Calculations on rutile TiO2 ((100) film strained 50% of the way to the lattice of WO2, space group C2, the ideal rutile cell's axes) with GGA-PBEsol (remark: not checked against measurements; undoped rutile TiO2 comes out much too soft) yield an average Ti polar off-centering along a of 0.000 angstrom, a mean polar displacement Δ_Ti along b of 0.000 angstrom, a mean Ti polar displacement ⟨uc⟩ of 0.000 angstrom and an ionic polarisation using formal charges of 0.1 μC cm⁻².

Calculations on octafluorocyclobutane adsorbed on amorphous InGaZnO4 with 6.9 OH per nm² (coverage 0.86 per nm², intact) with rev-vdW-DF2//r²SCAN+rVV10 (remark: not checked against measurements; one small patch, and a learned potential made the glass; the surface is metastable, as it has a lower form) yield an adsorption energy, negative when adsorption is favourable of -0.41 eV.

Calculations on the gas-phase ion-pair formation e⁻ + RhCp(CO)(CNMe) → Rh(CO)(CNMe)⁺ + Cp⁻ + e⁻ (CNMe: methyl isocyanide) with B2GP-PLYP-D3(BJ)//ωB97X-D3(BJ) (remark: not checked against measurements; a ground state's spin is unsure) yield a thermochemical threshold Eth(0 K) of 9.00 eV.

Calculations on wz-AlN:Zn,Ti with 16.7% Zn and 16.7% Ti as percentages of all cation sites ((0001) film at -2% biaxial strain, one quasi-random Al32Zn8Ti8N48 cell) with r²SCAN (remark: the same calculation in r2SCAN+rVV10 missed its lab check) yield a high-frequency relative permittivity ε∞ perpendicular to c of 5.26 and an out-of-plane optical dielectric constant (parallel to c) of 5.55.

With ωB97M-V//r²SCAN+rVV10, we obtain for MeOH adsorbed on Si(110), with one H on each top Si atom (coverage 0.80 per nm², intact) (remark: not checked against measurements) an adsorption energy, negative when adsorption is favourable of -0.25 eV.

Calculations on a free-standing (011) film of 8 cation layers cut from polar orthorhombic (Pca21) ZrO2 (polar axis c, with 1 × (NH2⁻ added on the positive face and H⁺ added on the negative face) per 38 Å² cell) with r²SCAN+rVV10 (remark: not checked against measurements) yield an interlayer spacing between cation layers 7 and 8 (numbered from the positively polarized surface) of 1.618 angstrom.

With r²SCAN+rVV10, we obtain for SiH4 adsorbed on hydroxylated MgO(111), with 13.1 bridging OH per nm² (coverage 1.09 per nm², intact) a smallest interatomic distance between non-bonded adsorbate Si and surface H atoms of 2.96 angstrom and a largest Δd(Si-H) on adsorption of 0.002 angstrom.

With r²SCAN + Boltzmann transport with a constant mean free path, we obtain for L12 Ni3Sn (space group Pm-3m) (r2SCAN structure) (remark: not checked against measurements) a transverse ordinary magnetoresistance Δρ/ρ0 (three-axis mean, B × mean free path = 100 T·nm) of 1.2 %, a transverse ordinary magnetoresistance Δρ/ρ0 (three-axis mean, B × mean free path = 1000 T·nm) of 40 %, an orbital contribution to the longitudinal magnetoresistance at Bλ = 100 T nm, averaged over x, y and z of 0.29 % and an orbital contribution to the longitudinal magnetoresistance at Bλ = 1000 T nm, averaged over x, y and z of 4.3 %.

With r²SCAN+rVV10, we obtain for the reaction O-Hf(NEtMe)3* → O-HfH(NEtMe)2* + MeN=CHMe (β-hydride elimination; following O-H* + Hf(NEtMe)4 → O-Hf(NEtMe)3* + HNEtMe; the grafted Hf is bonded to one O and one OH of the surface) on α-cristobalite SiO2(101) terminated by 4.9 non-geminal single silanol groups per nm² (1.63 nm² cell) (remark: not checked against measurements; the saddle may be that of another motion) a barrier height of 1.67 eV, a reverse activation energy from the adsorbed products of 0.42 eV and a ΔE‡_overall, largest rise from any state to a subsequent one, desorption step included of 2.30 eV.

With r²SCAN+rVV10, we obtain for a free-standing Hf0.5Zr0.5O2 slab (parent phase: monoclinic P21/c, orientation: (-101), cation layers: 8) (Hf and Zr in alternate planes, with 3 HF taken up on each face per 35 Å² cell) (remark: not checked against measurements) a layer-averaged cation Bader charge (cation layer 1 from the surface, mean of top and bottom) of 2.72 e, a layer-averaged cation Bader charge (cation layer 2 from the surface, mean of top and bottom) of 2.67 e, a layer-averaged cation Bader charge (cation layer 3 from the surface, mean of top and bottom) of 2.66 e and a layer-averaged cation Bader charge (cation layer 4 from the surface, mean of top and bottom) of 2.66 e.

With r²SCAN, we obtain for a complex of a substitutional chlorine impurity at the carbon site and oxygen in an interstitial position (Cl_C–O_i) in 4H-carborundum (4H polytype, charge -1, Cs symmetry, atom: the defect's O, with 3 Si as neighbours) (remark: further local modes may be missing) an on-site force constant along the stiffest axis (all other atoms fixed) of 44.6 eV/Å², a middle eigenvalue of the on-site force-constant matrix with all other atoms held fixed of 17.6 eV/Å² and an on-site force constant along the softest direction (all other atoms fixed) of 9.03 eV/Å².

Calculations on Ba-substituted polar orthorhombic HfO2 with Ba on 3.12% of cation sites and 1.56% of the O sites vacant to compensate it ((111) film at +2% biaxial strain, one quasi-random Hf31BaO63 cell, uniform polarization reversal with the polar and spacer layers swapping roles) with r²SCAN (remark: not checked against measurements) yield a switching barrier Eb of 44.2 meV per formula unit, an energy of the switched state relative to the initial state, with the dopant sites unchanged of 16.7 meV per formula unit and a spontaneous polarisation along c, taken as half the switched charge of 42.1 μC cm⁻².

Calculations on gaseous Rh(O2CH)⁺ (doublet, cation of: (formato)rhodium) with ωB97X-D3(BJ) yield a zero-point energy of 0.653 eV, a lowest vibrational frequency in the harmonic approximation of 350 cm-1 and a highest harmonic frequency ω_max of 3186 cm-1.

Calculations on oxygen in an interstitial position (O_i) in 2H-molybdenum(IV) selenide (with the pure elements as reservoirs) with r²SCAN+rVV10 with HSE06 band edges (remark: a lower state may be missing; not checked against measurements) yield a defect formation energy at mid-gap of 0.06 eV and a q minimizing the formation energy E_f(q) at EF = Eg/2 above the VBM of 0.00 e.

Calculations on the reaction NH3(g) → N(surface) + 3/2 H2(g) on N adsorbed on clean Mo(110), coverage 4.8 nm⁻² (0.84 nm² cell) with r²SCAN+rVV10 (remark: this method missed its lab check) yield a ΔEr averaged over coverage from 0 to this value of -1.03 eV.

With harmonic transition-state theory on RPBE//rev-vdW-DF2, we obtain for CH3C(C)C(C)CH3* dissociation into CH3C(C)CCH3* and C* on Ru(0001) a log₁₀ of the forward rate constant kf (s⁻¹) at 200 °C of -1.0, a log₁₀ of the forward rate constant kf (s⁻¹) at 300 °C of 1.5, a log₁₀ of the forward rate constant kf (s⁻¹) at 400 °C of 3.2 and a common logarithm of the rate constant of the back reaction in s⁻¹ per site, at 300 °C and unit coverages of 5.4.

Calculations on single Bi atom on suspended monolayer h-BN with a six-atom nanopore (one ring missing), 6 rim atoms each saturated by one H with r²SCAN+rVV10 (remark: not checked against measurements; assumes that the spin changes freely) yield a penetration barrier through the sheet from the landing site of 2.12 eV.

Calculations on an O atom (bonded to 3 In; 3.83 Å from the defect) at interstitial H (charge -1; as H on metal; nearest metals Zn at 1.7 Å, In at 2.1 Å, Ga at 2.2 Å, In at 3.2 Å and In at 3.7 Å) in amorphous In-Ga-Zn oxide (In:Ga:Zn = 4:1:1) with r²SCAN (remark: such values missed their lab check; a learned potential made the glass; usually not the lowest form at this charge; includes a lasting rearrangement of the glass) yield a nuclear quadrupole coupling constant C_Q of ¹⁷O of 5.55 MHz and an asymmetry parameter of the nuclear quadrupole interaction of 0.58.

Calculations on Y(OH)2⁺ → Y(OH)⁺ + OH (gas phase) with ωB97M-V//ωB97X-D3(BJ) (remark: not checked against measurements) yield a dissociation energy at 0 K of 5.46 eV.

Calculations on cyclo-[CH2CH2CH2CH2CH2CH2] on Al-terminated RuAl(100) with rev-vdW-DF2 yield a change in zero-point energy upon adsorption of -0.02 eV, a q_Bader(ads) of -0.10 e, a Δφ on adsorption at 1.07 nm² per adsorbate of -0.22 eV and a highest harmonic vibrational frequency of the adsorbate of 2959 cm-1.

Calculations on a substitutional nitrogen impurity at the oxygen site (N_O) in C-type yttrium sesquioxide (charge 0, spin 1/2, about C1 symmetry, nucleus: Y with 5 O at 2.26 to 2.32 Å and 1 N at 2.29 Å, 2.29 Å from the atom with the most spin) with r²SCAN on HSE06 geometries yield a N↑ − N↓ in the atom's Voronoi cell of -0.008 electrons.

Calculations on the mean line of the regular O atoms inside the amorphous HfO2 in a stack of In-terminated InP(001)/HfO2 heterostructure with r²SCAN ΔSCF on HSE06 geometries (remark: one small model of the interface) yield an O 1s core-level energy below the InP valence band maximum, with one-point calibration to experiment of 529.33 eV.

Calculations on a Ga atom (bonded to 5 O; 3.81 Å from the defect) at an O vacancy holding one H (charge +1; as H on metal; the missing O was bonded to 2 In and 1 Ga; nearest metals Ga at 1.9 Å, In at 2.0 Å, In at 2.1 Å, Ga at 3.4 Å and In at 3.6 Å) in amorphous In-Ga mixed oxide with a molar In-to-Ga ratio of 2:1 with r²SCAN (remark: not checked against measurements; a learned potential made the glass; without the cell's charged background, about 0.2 eV higher per unit of positive charge; with the core hole its sign may differ) yield an initial-state Ga 1s binding energy relative to the average for gallium in the defect-free film of -0.25 eV and a defect-induced initial-state shift in the Ga 1s binding energy of the same atom of -0.07 eV.

With r²SCAN+rVV10, we obtain for adsorption structure of BCl3 on bare, non-hydroxylated α-MoO3(010) (coverage 0.77 per nm², intact) an adsorption-induced deformation energy of the surface of 0.01 eV, an adsorbate deformation energy of 0.00 eV, an adsorbate-surface interaction energy relative to the deformed fragments of -0.32 eV, a nonlocal dispersion component of E_ads of -0.23 eV, a change in zero-point energy upon adsorption of 0.01 eV and a highest harmonic wavenumber of the adsorbate of 950 cm-1.

Calculations on the reaction [C4H9S]* + HfCl4 → Cl* + [C4H9S]HfCl3 at a full inhibitor layer of butanethiol (bound by BuSH + OH* → C4H9S* + H2O; 3.1 per nm²) on amorphous Ta2O5 film surface with an areal OH density of 4.7/nm² (1.27 nm² cell, gas at 10 Pa) with transition-state theory on ωB97M-V//r²SCAN+rVV10 (remark: not checked against measurements; a lower path may exist; from a constrained structure, not a true saddle; one patch of a glass that a learned potential made; the products lie above the transition state; the slab has a lower form; the top may be a constrained point on the way into the layer; with estimated vibrations) yield a log10 of the first-order rate constant for reaction of the adsorbed species, in s⁻¹, at 250 °C of 0.4.

Calculations on CH3CH2OH* → CH3CH2O* + H* on Rh(111) precovered with 6.0 Cl/nm² (1.01 nm² cell) with harmonic transition-state theory on rev-vdW-DF2 (remark: this method missed its lab check on clean surfaces' barriers) yield a log₁₀ of the forward rate constant kf (s⁻¹) at 200 °C of 3.7, a log₁₀ of the forward rate constant kf (s⁻¹) at 300 °C of 5.3, a log₁₀ of the forward rate constant kf (s⁻¹) at 400 °C of 6.5 and a common logarithm of the rate constant of the back reaction in s⁻¹ per site, at 300 °C and unit coverages of 8.4.

With r²SCAN, we obtain for rhombohedral (R3m) InGaZnO4 in which 6.25% of the In is replaced by Ta ([Ta] = 7.7×10²⁰ cm⁻³) (crystal with Ga and Zn in separate layers, periodic array of neutral dopants, at the undoped r2SCAN lattice, no spin-orbit coupling) (remark: the same calculation in HSE06 missed its lab check) a shift of the absorption onset to higher energy on filling the rigid bands of the undoped host with as many electrons of 1.439 eV, an electron effective mass from the plasma frequency (undoped host, rigid bands, same n) of 0.498 m0 and an unscreened plasmon energy of the undoped host at matched electron density in the rigid-band approximation (RBA) of 2.06 eV.

Calculations on OSiO adsorbed on Al/Rh-terminated RhAl(110) with optB88-vdW//rev-vdW-DF2 (remark: the same calculation in rev-vdW-DF2 missed its lab check) yield a formation energy referenced to gas-phase H2O, SiH4 and H2 of -2.69 eV.

Calculations on the reaction Hthd → thd* + H* (by O-H scission, opening one of the surface's Si-N bonds; Hthd = 2,2,6,6-tetramethyl-3,5-heptanedione (enol)) on a-Si3N4 with an areal density of 4.3 per nm² for NH2 and 4.3 per nm² for NH (2.33 nm² cell) with optB88-vdW//r²SCAN+rVV10 (remark: r2SCAN+rVV10 missed its lab check on barriers; its edge-sharing tetrahedra may be unusually reactive; one patch of a glass that a learned potential made; the slab has a lower form) yield an activation barrier from the adsorbed state of 0.52 eV and a ΔE‡ relative to the separated reactants of -0.51 eV.

Calculations on the gas-phase reaction AlH2(CH3CH(CH3)O) → AlH2(CH3CHO) + CH3 with a collision-limit estimate on r²SCAN-D4//PBE0-D3(BJ) with Lindemann falloff (remark: not checked against measurements) yield a log10 of the upper limit to the rate constant in s⁻¹ at 300 °C in 100 Pa of N2 of -9.2.

With LC-ωPBE-D3(BJ)/SMD//B3LYP-D4, we obtain for the aqueous cleavage of the Si-Ge bond of SiHF2-GeH3 (a cluster model of SiGe) by F⁻ (3 further explicit waters, etchant at 1 mol/L, associative path) (remark: this method missed its lab check) a complexation free energy at 25 °C (reactant complex minus separated reactants) of 45.5 kJ/mol, a Gibbs free energy of the first intermediate (adduct) relative to the separated reactants at 25 °C of -7.3 kJ/mol, a second-intermediate free energy referenced to the free reactants (adduct, 25 °C) of 29.5 kJ/mol, a G_rel of the 3rd TS (Si-Ge bond-breaking step, T = 25 °C, zero at isolated reactants) of 58.7 kJ/mol, a Gibbs energy at 25 °C of the third reaction intermediate (bond broken, new group bonded to the center) minus that of the separated reactants of 34.5 kJ/mol and a Gibbs free energy of the product complex relative to the separated reactants at 25 °C of -104.1 kJ/mol.

With HSE06 on r²SCAN geometries, we obtain for a Zn atom (bonded to 5 O; 3.28 Å from the defect) at an O vacancy holding one H (charge +1; as H on metal; the missing O was bonded to 1 In, 1 Ga and 2 Zn; nearest metals Ga at 1.8 Å, Zn at 2.0 Å, Zn at 2.4 Å, In at 2.6 Å and Zn at 3.5 Å) in amorphous In-Ga-Zn oxide (In:Ga:Zn = 2:1:3) (remark: such values missed their lab check; a learned potential made the glass) a C_Q(⁶⁷Zn) of 30.3 MHz.